First-principles data

According to HSE06-D3(BJ)//r²SCAN+rVV10, the reaction O-H* + HfCp(NMe2)3 → O-Hf(C5H5)(NMe2)2* + HNMe2 (HfCp(NMe2)3 = (cyclopentadienyl)tris(dimethylamido)hafnium) at a full inhibitor layer of aniline (bound by aniline + OH* → C6H6N* + H2O; 4.2 per nm²), less one molecule per cell, on a-HfO2 with an OH site density of 6.7 sites/nm² (slab cell with a surface area of 1.19 nm²) (remark: not checked against measurements; a surface atom is drawn up, over an unknown barrier; an unconfirmed saddle; one patch of a glass that a learned potential made) has a transition-state energy (relative to the separated reactants) of 0.74 eV, an activation barrier (from the adsorbed state) of 1.64 eV and a shift of the transition-state energy by the inhibitor (inhibited less uninhibited surface, each at its best site) of 2.49 eV.
At the r²SCAN on r²SCAN+rVV10 geometries level, the reaction Si-O + HCl → Si-Cl + H-O of one molecule with one Si-O bond in carbon-doped oxide (SiCOH) with one CH3 for every three Si (amorphous Si30C10O55H30 model) (for one representative 1.63 Å Si–O bond, attacked Si coordinated by 3 O and 1 C, leaving O by 2 Si, Si–O–Si angle 144°) (remark: barely checked against measurements; the glass is a bond-switching model; probably about 0.2 eV too low, to judge by coupled cluster on molecules; the highest of 2 saddles) shows a transition-state energy (relative to the free gas and the empty glass) of 1.89 eV and an activation barrier (from the molecule's lowest state beside the bond) of 1.38 eV.
According to rev-vdW-DF2//r²SCAN+rVV10, the reaction Ru(EtCp)2 → C14H17Ru* + H* (by C-H scission; Ru(EtCp)2 = bis(ethylcyclopentadienyl)ruthenium) at a full inhibitor layer of 1-hexyne (bound by BuCCH → C6H9* + ½ H2; 6.1 per nm²) on bare Cu(111) (1.48 nm² cell) (remark: not checked against measurements; a surface atom is drawn up, over an unknown barrier; from a constrained structure, not a true saddle) has a transition-state energy (relative to the separated reactants) of 4.15 eV, an activation barrier (from the adsorbed state) of 4.51 eV and a shift of the transition-state energy by the inhibitor (inhibited less uninhibited surface, each at its best site) of 3.81 eV.
At the optB88-vdW//r²SCAN+rVV10 level, the reaction [C5H4N]* + Hf(OtBu)4 → OtBu* + [C5H4N]Hf(OtBu)3* (Hf(OtBu)4 = tetrakis(tert-butoxo)hafnium) at a full inhibitor layer of pyridine (bound by pyridine → C5H4N* + ½ H2; 4.7 per nm²), less one molecule per cell, on clean W(110) (slab cell with a surface area of 1.48 nm²) (remark: not checked against measurements; from a constrained structure, not a true saddle) shows a transition-state energy (relative to the separated reactants) of 2.88 eV and an activation barrier (from the adsorbed state) of 4.24 eV.
At the optB88-vdW//r²SCAN+rVV10 level, the reaction acetone → acetone* (bound by its C and its O) on amorphous Al2O3 with 7.2 OH per nm² (1.11 nm² cell) (remark: r2SCAN+rVV10 missed its lab check on barriers; a lower path may exist; one patch of a glass that a learned potential made; the slab has a lower form) shows a transition-state energy (relative to the separated reactants) of -0.02 eV.
According to optB88-vdW//r²SCAN+rVV10, the reaction [C5H7O2]* + Mo(CO)6 → [C5H7O2]Mo(CO)5* + CO at a full inhibitor layer of acetylacetone (enol) (bound by Hacac + NH2* → C5H7O2* + NH3; 3.4 per nm²) on amorphous Si3N4 with 4.3 NH2 and 4.3 NH per nm² (1.16 nm² cell) (remark: not checked against measurements; its edge-sharing tetrahedra may be unusually reactive; one patch of a glass that a learned potential made; the slab has a lower form) has a transition-state energy (relative to the separated reactants) of 0.49 eV, an activation barrier (from the adsorbed state) of 1.11 eV, a reaction energy (from the separated reactants to the adsorbed products) of 0.17 eV and a reaction energy (from the separated reactants to the separated products) of 0.18 eV.
According to optB88-vdW//r²SCAN+rVV10, the reaction HfCp(NMe2)3 → C11H22HfN3* + H* (by C-H scission; HfCp(NMe2)3 = (cyclopentadienyl)tris(dimethylamido)hafnium) at a full inhibitor layer of 3-hexyne (bound by hexyne → C6H9* + ½ H2; 3.2 per nm²), less one molecule per cell, on bare Ru(0001) (1.57 nm² cell) (remark: not checked against measurements) has a transition-state energy (relative to the separated reactants) of 0.31 eV, an activation barrier (from the adsorbed state) of 1.24 eV, a shift of the transition-state energy by the inhibitor (inhibited less uninhibited surface, each at its best site) of 2.48 eV and a reaction energy (from the separated reactants to the adsorbed products) of -0.08 eV.
At the rev-vdW-DF2//r²SCAN+rVV10 level, the reaction Ru(tmm)(CO)3 → Ru(tmm)(CO)2* + CO* (Ru(tmm)(CO)3 = tricarbonyl(trimethylenemethane)ruthenium) at a full inhibitor layer of CF3COOH (bound by CF3COOH → C2O2F3* + ½ H2; 5.6 per nm²), less one molecule per cell, on clean TiN(100) (slab cell with a surface area of 1.78 nm²) (remark: not checked against measurements; from a constrained structure, not a true saddle) shows a transition-state energy (relative to the separated reactants) of 0.92 eV and a shift of the transition-state energy by the inhibitor (inhibited less uninhibited surface, each at its best site) of 1.21 eV.